1. amorphous Al₂O₃ with 7.2 OH per 100 Å² of surface, reaction OH* + FC6H4NH2 → C6H5FN* + H2O, 1.11 nm² slab cell, gas phase at 10 Pa: transition-state theory on ωB97M-V//r2SCAN+rVV10 (remark: not checked against measurements; one patch of a glass that a learned potential made; the slab has a lower form) kB T² d ln k_des/dT for the gaseous product at 250 °C 0.37 eV, log10(k_des/s⁻¹) of the gaseous product at 250 °C 12.0
2. low-density a-InGaZnO₄ (ρ = 4.75 g/cm³), Ga atom (neighbours O at 1.87, 1.87 and 1.90 Å; H at 1.58 Å; nearest metal Ga at 2.81 Å; 1.58 Å from the defect) at an O vacancy holding one H (charge -1; as H on metal; the missing O was bonded to 1 Ga and 2 Zn; nearest metals Ga at 1.8 Å, Zn at 2.3 Å, Zn at 2.7 Å, In at 3.1 Å and Ga at 3.8 Å): HSE06 ΔSCF on r2SCAN geometries (remark: not checked against measurements; a learned potential made the glass; metals trap two of the electrons, and in HSE06 such forms are almost never as stable as charge +1; without the cell's charged background, about 0.2 eV higher per unit of positive charge) gallium 2p core-level binding energy minus its mean value in the film without defects 0.65 eV
3. Co at the Cu(001)/TiN(001) coincidence interface, 0.83 nm² of interface per solute atom, surface cell ratio 13:9, relative rotation 33.7°, residual TiN strain 1.5% / 1.5%: DFT-PBEsol (remark: the same calculation in r2SCAN missed its lab check; an idealized interface, with no sites tried inside the TiN) Rice-Wang change in work of separation per solute atom, solute on the Cu fracture surface (negative if embrittling) 0.97 eV
4. β-Si3N4 (P63/m), Cr on Si's site, charge -1, spin 3/2, about Cs symmetry, nucleus: Si with 4 N at 1.68 to 1.76 Å, 3.0 Å from the atom with the most spin, mean of 2 alike: r2SCAN on HSE06 geometries (remark: the isotropic part lacks core polarization) ²⁹Si a_iso -4.31 MHz, ²⁹Si dipolar hyperfine coupling T (A∥ = a_iso + 2T) -0.76 MHz
5. Au (gold) (Fm-3m), Pb substituting for Au at an intrinsic stacking fault (ISF) on (111): r2SCAN (VASP) relaxation volume at a bulk-like site far from the fault plane 10.1 Å³
6. free pair of neutral aluminum and scandium atoms, CM-frame energies, classical scattering off the repulsive wall of the lowest electronic state found: scalar-relativistic PBE0 (remark: not checked against measurements) σm at 100 eV 3.25 Å², σm at 300 eV 1.75 Å², σm at 1000 eV 0.759 Å², σm at 3000 eV 0.333 Å²
7. aqueous-phase silicon–nitrogen bond hydrolysis assisted by H₃PO₄ in silicon nitride modeled as the Si(NH₂)₃-NHSi(OH)₃ cluster, microsolvated by 3 extra waters, 1 mol/L etchant, associative route: PBE0-D3(BJ)/SMD//B3LYP-D4 (remark: this method missed its lab check) reactant-complex free energy at 25 °C, referenced to the free reactants -32.4 kJ/mol, first transition-state free energy referenced to the reactants at infinite separation (silicon–oxygen bond formation, 25 °C) 3.1 kJ/mol, G_rel of the 1st intermediate (adduct, T = 25 °C, referenced to separated reactants) -39.7 kJ/mol, second-intermediate free energy referenced to the free reactants (adduct, 25 °C) -79.0 kJ/mol, Gibbs energy ΔG of transition state 3 (involving 2 hydrogen transfers) at 25 °C referenced to the reactants at infinite separation -41.3 kJ/mol, Gibbs free energy of the third intermediate (adduct) relative to the separated reactants at 25 °C -61.5 kJ/mol
8. amorphous multicomponent oxide with In, Ga and Zn cations in a mole ratio of 2:2:1, O atom (bonded to 2 In and 1 Ga at 1.88 to 2.06 Å), no defects, quench #5: DFT-r2SCAN (remark: such values missed their lab check; a learned potential made the glass) C_Q(¹⁷O) 5.65 MHz, asymmetry ηQ of the quadrupole coupling tensor 0.12
9. Ruddlesden-Popper Ba2TiO4, (001) film at -2% biaxial strain, space group I4/mmm, the ideal Ruddlesden-Popper cell's axes a ≤ b: DFT-PBEsol (remark: the same calculation in r2SCAN+rVV10 missed its lab check; r2SCAN+rVV10 missed a lab check of how strain shifts anatase's soft mode) soft-mode frequency ωs in the a direction 146 cm⁻¹, soft phonon frequency for polarization along b 146 cm⁻¹, soft-mode wavenumber along c 180 cm⁻¹, Δε_soft/ε_ion along a 0.99, relative contribution of the soft mode to the lattice dielectric constant along b 0.99, soft-mode fraction of the ionic dielectric tensor component ε_ion,cc 0.53
10. OH-containing amorphous SiO₂ (OH/Si molar ratio 1/6, cell composition Si₃₆O₇₅H₆), one NH3 molecule, in the ring of 9 Si and 9 O forming one cell's limiting constriction, whose centre lies 1.73 Å from the nearest atom of the undistorted network, shortest contact 1.88 Å for H···O: PBE0-D3(BJ) on r2SCAN+rVV10 geometries (remark: not checked against measurements; the glass is a bond-switching model) permeation activation energy EP (maximum along the most favorable pathway through the glass, measured from the free gas) 0.24 eV, bottleneck energy of the easiest diffusion path through the glass, relative to the most stable site 0.99 eV
11. W(110) with 3.5 Cl per nm² on its terrace, etch step *WO2 + *Cl → WO2Cl(g) (the W is an adatom, and takes Cl from the terrace), 1.13 nm² cell: r2SCAN+rVV10 (remark: not checked against measurements; the open-shell product is less sure) ΔE_rxn (to separated products) 6.20 eV, desorption energy of the volatile product 5.72 eV
12. D023 Al3Zr(114) / 7.7 F atoms per nm² / D023 Al3Zr(114) junction, lower layer first, close-packed directions parallel, aligned electrodes: DFT-r2SCAN (remark: this method missed its lab check; an idealized interface; the parted faces rebuild) smallest work of separation among the possible fracture planes 1.57 J/m2